Calculated properties

Task: estimate the r2SCAN result for rhombohedral Sc-Ni-Pd-Ag compound Sc4Ni2PdAg (space group No. 166).
Answer: N(EF) 0.64 per eV per atom

Task: estimate the r2SCAN result for tetragonal Y-In-Sn compound Y2InSn (space group No. 123).
Answer: plasma energy 3.91 eV, rms electron group velocity at EF 4.96 ×10⁵ m/s, product of resistivity and mean free path 17.6 ×10⁻¹⁶ Ω m², lowest plasma frequency ωp 3.91 eV, largest principal value of ωp 3.92 eV and electrical resistivity times electron mean free path (ρ·λ) for transport along the best axis 17.5 ×10⁻¹⁶ Ω m²

Q: What does r2SCAN give for monoclinic Hf-Ti-Al compound Hf3Ti2Al4 (space group No. 12)?
A: The N(EF) is 0.61 per eV per atom.

Q: What does r²SCAN+U+rVV10 give for monoclinic thallium iron bromide Tl2Fe2Br7 (space group No. 8)?
A: The V/N is 35.3 Å³ per atom.